{"formula": "CaP₃", "sg": "C2/m", "xc": "r2SCAN", "principal component of the electric field gradient at the calcium site [×10²¹ V/m²]": 1.78, "asymmetry parameter of the electric field gradient at Ca": 0.91, "magnitude of e²qQ/h at the Ca site [MHz]": 1.75, "highest-frequency Ca NQR line [MHz]": 0.342}